Simulation summary

SrPdF6 (strontium palladium fluoride) (space group R-3, No. 148), neutral fluorine-site vacancy, 32-atom supercell by r2SCAN+D3(BJ)-ATM => total magnetic moment per cell 1 μB, highest spin moment of any atom 0.615 μB
LiBaP (space group P-6m2), neutral Li vacancy, 54-atom cell by DFT-HSE06 (remark: doubtful) => total magnetic moment per cell 1 μB
delta-GaSe, lead replacing gallium (site 2 of 4), 1 out of 24 by rVV10 (remark: doubtful) => total magnetic moment per cell 0.250 μB, highest spin moment of any atom 0.036 μB
wolframite-type InVO4 (space group P2/c, No. 13), rhenium replacing indium, 1 out of 4 by MGGAC => total magnetic moment per cell 3.991 μB, highest spin moment of any atom 1.844 μB
TaNb4V2N7 (space group P-6m2), C substituting for N (site 2 of 4), 3.57% C by DFT-HSE06 (remark: doubtful) => total magnetic moment per cell 0.500 μB, highest spin moment of any atom 0.028 μB
PbN3Cl (space group P21/m, No. 11), neutral nitrogen-site vacancy (site 3 of 3), 40-atom supercell by r2SCAN+rVV10 => total magnetic moment per cell 1 μB, highest spin moment of any atom 0.151 μB
beta-InSe (space group P63/mmc), W substituting for In, 1 in 16 by SOGGA (remark: doubtful: the moment doesn't fit the electron count, so bands are partly filled on this k-mesh) => total magnetic moment per cell 0.695 μB, highest spin moment of any atom 0.451 μB
CsB3H8 (space group Cmcm, No. 63), neutral cesium-site vacancy, 72-atom supercell by r2SCAN+rVV10 => total magnetic moment per cell 1 μB, highest spin moment of any atom 0.077 μB
Hf2SnS4Se2 (space group P-3m1, No. 164), phosphorus replacing selenium, 1 out of 8 by MN15-L (remark: doubtful: the moment doesn't fit the electron count, so bands are partly filled on this k-mesh) => total magnetic moment per cell 0.778 μB, highest spin moment of any atom 0.181 μB
CaBiO3 (calcium bismuth oxide) (space group R3, No. 146), sodium replacing calcium (site 2 of 2), 25% Na doping by DFT-r2SCAN => total magnetic moment per cell 1 μB, highest spin moment of any atom 0.170 μB
Mg5ZnO6 (space group R32), P substituting for O (site 1 of 3), 1 in 24 by r2SCAN-L => total magnetic moment per cell 1 μB, highest spin moment of any atom 0.321 μB
Ag2In2SiSe6 (space group Cc, No. 9), lead replacing indium (site 1 of 2), 1 out of 8 by DD-PBE0 (remark: doubtful) => total magnetic moment per cell 0.500 μB, highest spin moment of any atom 0.106 μB
tetragonal SrTiO3 (space group I4/mcm), Lu substituting for Ti, 1 in 8 by TPSSh (remark: doubtful) => total magnetic moment per cell 0.999 μB
ordered GeS0.5Se1.5 (space group Cm, No. 8), arsenic replacing selenium (site 3 of 3), 5.56% As doping by r2SCAN+D3(BJ) => total magnetic moment per cell 1 μB, highest spin moment of any atom 0.440 μB
Cd2Zn3S2Te3 (space group Cm, No. 8), indium replacing cadmium (next to 4 Te), 1 out of 6 by DFT-PBEsol (remark: doubtful: the moment doesn't fit the electron count, so bands are partly filled on this k-mesh) => total magnetic moment per cell 0.730 μB, highest spin moment of any atom 0.117 μB
Ga2Te3 (space group I41md), Ti substituting for Ga, 1 in 12 by AM05 => total magnetic moment per cell 1 μB, highest spin moment of any atom 0.832 μB
NaFeAlH6 (sodium iron aluminum hydride) (space group P312, No. 149), neutral iron-site vacancy, 72-atom supercell by r2SCAN+rVV10 (remark: doubtful: the run may have ended in a false, metastable or unconverged electronic or spin state) => total magnetic moment per cell 2 μB, highest spin moment of any atom 0.365 μB
LaMnF5 (lanthanum manganese fluoride) (space group C2/c, No. 15), chromium replacing manganese, 1 out of 4 by DFT-r2SCAN (remark: not the ground state) => total magnetic moment per cell 19 μB, highest spin moment of any atom 4.366 μB
La2Si2O7 (space group P1, No. 1), chlorine replacing oxygen (site 11 of 14), 1 out of 28 by DFT-r2SCAN => total magnetic moment per cell 1 μB, highest spin moment of any atom 0.189 μB
Cs2CdNiF6 (cesium cadmium nickel fluoride) (space group Fm-3m, No. 225), neutral fluorine-site vacancy, 30-atom supercell by DFT-r2SCAN (remark: not the ground state) => total magnetic moment per cell 5 μB, highest spin moment of any atom 1.758 μB
Bi2Ge3O9 (space group P63/m, No. 176), titanium replacing bismuth, 1 out of 4 by rVV10 => total magnetic moment per cell 1 μB, highest spin moment of any atom 0.625 μB
CrAuF6 (chromium gold fluoride) (space group R-3, No. 148), manganese replacing chromium, 1 out of 4 by DFT-r2SCAN => total magnetic moment per cell 5 μB, highest spin moment of any atom 2.681 μB
Cu3Nb2O8 (copper niobium oxide) (space group P-1, No. 2), fluorine replacing oxygen (site 4 of 4), 1 out of 16 by DFT-r2SCAN (remark: not the ground state) => total magnetic moment per cell 5 μB, highest spin moment of any atom 0.667 μB
perovskite CsCaH3 (space group Pm-3m), neutral H vacancy, 40-atom cell by r2SCAN+D4 => total magnetic moment per cell 1 μB, highest spin moment of any atom 0.049 μB
Cd3SSe2 (space group P31m, No. 157), arsenic replacing selenium (site 2 of 2), 1 out of 12 by RS-DDH (remark: doubtful) => total magnetic moment per cell 1 μB, highest spin moment of any atom 0.178 μB
atokite (Pd3Sn), molybdenum replacing palladium, 1 out of 24 by DFT-PBEsol (remark: doubtful: the moment doesn't fit the electron count, so bands are partly filled on this k-mesh) => total magnetic moment per cell 2.138 μB, highest spin moment of any atom 1.094 μB
Sn2Ge3SiN8 (space group Imm2, No. 44), neutral tin-site vacancy, 28-atom supercell by WC => total magnetic moment per cell 4 μB, highest spin moment of any atom 0.663 μB
Cs2BiCl5 (cesium bismuth chloride) (space group I4mm, No. 107), neutral native chlorine interstitial, 32-atom supercell by DFT-PBEsol => total magnetic moment per cell 1 μB, highest spin moment of any atom 0.148 μB
MgBeZn2Te4 (magnesium beryllium zinc telluride) (space group P3m1, No. 156), antimony replacing zinc (site 1 of 2), 1 out of 8 by PBEsol+U => total magnetic moment per cell 1 μB, highest spin moment of any atom 0.216 μB
Bi4Sb2Se3Te6 (space group P3m1), neutral Bi vacancy (site 1 of 4), 45-atom cell by DFT (LDA) (remark: doubtful) => total magnetic moment per cell 0.000 μB, highest spin moment of any atom 0.000 μB
Sr3V2O8 (space group R-3m), Ce substituting for V, 1 in 4 by DFT-PBEsol (remark: doubtful) => total magnetic moment per cell 0.125 μB, highest spin moment of any atom 0.029 μB
Sc3In3Ga2N8 (scandium indium gallium nitride) (space group P2/m, No. 10), neutral indium-site vacancy (site 2 of 2), 32-atom supercell by PBEsol+SOC (remark: doubtful) => total magnetic moment per cell 0.964 μB